Calculations on Cl1 H2 Li1 (Amm2, no. 38) with r²SCAN+rVV10 yield an in-plane electron effective mass of 0.95 m_e, an electron effective mass mn* (density of states) of 1.7 m_e, a NC (300 K) of 5.4e+19 cm⁻³, an energy distance from the lowest conduction band to the next of 1.65 eV, an effective mass of a hole (m*h) of 6.5 m_e and an in-plane hole effective mass m*h,∥ of 8.5 m_e.
With r²SCAN+U+rVV10, we obtain for manganese tetrafluoride (Cmce, no. 64) an in-plane electron effective mass of 1.7 m_e, an electron effective mass mn* (density of states) of 4.4 m_e, a NC (300 K) of 2.3e+20 cm⁻³, an energy of the next same-spin conduction band above the lowest conduction band of 1.40 eV, an effective mass of a hole (m*h) of 4.5 m_e and an in-plane hole effective mass m*h,∥ of 3.1 m_e.
Calculations on Ag1 Bi1 O2 (P2_1/m, no. 11) with r²SCAN+rVV10 yield an in-plane electron effective mass of 0.53 m_e, an electron effective mass mn* (density of states) of 0.47 m_e, a NC (300 K) of 8.1e+18 cm⁻³, an energy distance from the lowest conduction band to the next of 1.47 eV, an effective mass of a hole (m*h) of 1.4 m_e and an in-plane hole effective mass m*h,∥ of 1.1 m_e.
Calculations on AgC3N2H6S (P-1) with r²SCAN+rVV10 yield an in-plane electron effective mass of 0.92 m_e, an electron effective mass mn* (density of states) of 1.5 m_e, a NC (300 K) of 4.4e+19 cm⁻³, an energy distance from the lowest conduction band to the next of 0.74 eV, an effective mass of a hole (m*h) of 4.4 m_e and an in-plane hole effective mass m*h,∥ of 3.6 m_e.
Calculations on Br2 Cl1 Lu1 (C2/m, no. 12) with r²SCAN+rVV10 yield an in-plane electron effective mass of 1.1 m_e, an electron effective mass mn* (density of states) of 2.5 m_e, a NC (300 K) of 9.8e+19 cm⁻³, an energy distance from the lowest conduction band to the next of 0.09 eV, an effective mass of a hole (m*h) of 1.6 m_e and an in-plane hole effective mass m*h,∥ of 2.0 m_e.
Calculations on Cr1 Gd1 I6 (C2, no. 5) with r²SCAN+U+rVV10 yield an in-plane electron effective mass of 3.3 m_e, an electron effective mass mn* (density of states) of 2.4 m_e, a NC (300 K) of 9.2e+19 cm⁻³, an energy of the next same-spin conduction band above the lowest conduction band of 0.10 eV, an E_CBM(opposite spin) − E_CBM of 1.20 eV and an effective mass of a hole (m*h) of 1.6 m_e.
With r²SCAN+rVV10, we obtain for AmS2Cl2 (C2/m) an in-plane electron effective mass of 3.7 m_e, an electron effective mass mn* (density of states) of 5.5 m_e, a NC (300 K) of 3.2e+20 cm⁻³, an energy of the next same-spin conduction band above the lowest conduction band of 0.10 eV, an effective mass of a hole (m*h) of 2.5 m_e and an in-plane hole effective mass m*h,∥ of 4.9 m_e.
With r²SCAN+U+rVV10, we obtain for FeH10C8O12 (P-1) an in-plane electron effective mass of 3.3 m_e, an electron effective mass mn* (density of states) of 5.8 m_e, a NC (300 K) of 3.5e+20 cm⁻³, an energy of the next same-spin conduction band above the lowest conduction band of 0.34 eV, an E_CBM(opposite spin) − E_CBM of 0.01 eV and an effective mass of a hole (m*h) of 22 m_e.
With r²SCAN+rVV10, we obtain for C22H24Er2O16 (P-1, no. 2) an in-plane electron effective mass of 19 m_e, an electron effective mass mn* (density of states) of 10 m_e, a NC (300 K) of 8e+20 cm⁻³, an energy distance from the lowest conduction band to the next of 0.12 eV, an effective mass of a hole (m*h) of 6.1 m_e and an in-plane hole effective mass m*h,∥ of 4.1 m_e.
Calculations on Cl1 F1 V1 (C2/m, no. 12) with r²SCAN+U+rVV10 yield an in-plane electron effective mass of 2.5 m_e, an electron effective mass mn* (density of states) of 9.9 m_e, a NC (300 K) of 7.8e+20 cm⁻³, an energy of the next same-spin conduction band above the lowest conduction band of 0.28 eV, an effective mass of a hole (m*h) of 13 m_e and an in-plane hole effective mass m*h,∥ of 11 m_e.
With r²SCAN+rVV10, we obtain for Cl6 Np1 Y1 (C2, no. 5) an in-plane electron effective mass of 19 m_e, an electron effective mass mn* (density of states) of 9.1 m_e, a NC (300 K) of 6.9e+20 cm⁻³, an energy of the next same-spin conduction band above the lowest conduction band of 0.04 eV, an E_CBM(opposite spin) − E_CBM of 0.66 eV and a hole density-of-states effective mass of 12 m_e.
With r²SCAN+rVV10, we obtain for Dy1 I6 Sb1 (C2, no. 5) an in-plane electron effective mass of 1.8 m_e, an electron effective mass mn* (density of states) of 2.4 m_e, a NC (300 K) of 9.3e+19 cm⁻³, an energy distance from the lowest conduction band to the next of 0.19 eV, an effective mass of a hole (m*h) of 1.2 m_e and an in-plane hole effective mass m*h,∥ of 1.1 m_e.
Calculations on B1 F1 Se1 (Pm, no. 6) with r²SCAN+rVV10 yield an in-plane electron effective mass of 0.32 m_e, an electron effective mass mn* (density of states) of 1.5 m_e, a NC (300 K) of 4.4e+19 cm⁻³, an energy distance from the lowest conduction band to the next of 0.40 eV, an effective mass of a hole (m*h) of 0.40 m_e and an in-plane hole effective mass m*h,∥ of 0.27 m_e.
With r²SCAN+U+rVV10, we obtain for Fe2InBr6Cl2 (P1) an in-plane electron effective mass of 6.4 m_e, an electron effective mass mn* (density of states) of 9.0 m_e, a NC (300 K) of 6.7e+20 cm⁻³, an energy of the next same-spin conduction band above the lowest conduction band of 0.03 eV, an effective mass of a hole (m*h) of 6.2 m_e and an in-plane hole effective mass m*h,∥ of 4.2 m_e.
Calculations on magnesium bromide chloride (C2/m, no. 12) with r²SCAN+rVV10 yield an in-plane electron effective mass of 0.32 m_e, an electron effective mass mn* (density of states) of 0.34 m_e, a NC (300 K) of 4.9e+18 cm⁻³, an energy distance from the lowest conduction band to the next of 0.88 eV, an effective mass of a hole (m*h) of 1.6 m_e and an in-plane hole effective mass m*h,∥ of 1.4 m_e.
With r²SCAN+rVV10, we obtain for C4H16Cd2O15S (C2/c) an in-plane electron effective mass of 0.98 m_e, an electron effective mass mn* (density of states) of 0.85 m_e, a NC (300 K) of 2e+19 cm⁻³, an energy distance from the lowest conduction band to the next of 0.47 eV, an effective mass of a hole (m*h) of 16 m_e and an in-plane hole effective mass m*h,∥ of 14 m_e.